Simulation summary

formula, space group, method, remark, energy of formation [eV/atom]
Pb3HgSe3Te, R3m, GGA-PBEsol, -, -0.37
CaGa2Se2Te2, Cccm, HSE, -, -0.96
Ga2Al2AsSb3, P3m1, HSE, doubtful: it includes the strain energy of another functional's geometry, -0.28
MnGa2Al6, P-62m, r²SCAN, -, -0.02
LuScGa4S8, C2/m, GGA-PBEsol, -, -1.04
ordered GeS1.5Te0.5, Pm, BEEF-vdW, -, -0.12
Y2In3Ga3N8, P3m1, SCAN, doubtful: it includes the strain energy of another functional's geometry, -0.57
Ti3N, R-3c, vdW-DF3-opt2, -, -1.08
YGaOSe2, P4/nmm, DFT-LDA, -, -1.91
SrCaBiI, R3m, GGA-PBEsol, -, -1.28
HfTaB2, Amm2, r²SCAN, -, -0.83
WNiPt3, Cm, r²SCAN, -, -0.25
RuIr, P3m1, r²SCAN+rVV10, -, 0.00
Ni3Pd3In2Sn4, Imm2, r²SCAN+rVV10, -, -0.36
MgZn3Se3Te, Amm2, r²SCAN+D3(BJ), doubtful: it includes the strain energy of another functional's geometry, -0.89
PdIn2, I4/mcm, PET-OMat-S (machine-learned potential), -, -0.37
LiAuGe2, P-6m2, SOGGA, -, 0.58
TaAgAl, I4mm, HSE, -, -0.06
KRhSe2, R3m, r²SCAN, -, -0.87
BaAg2SiTe3Se, Cm, BLYP, doubtful: it relaxed to a cell whose proportions differ from the given one's by over 8%, -0.64
Rb2InGaS4, P2/m, GGA-PBEsol, -, -0.87
Cs2Zn2SnTe4, C2/m, MS0, -, -0.66
Hg3SSe2, P31m, r²SCAN, -, -0.24
SrSnO3, C2/m, GGA-PBEsol, -, -2.22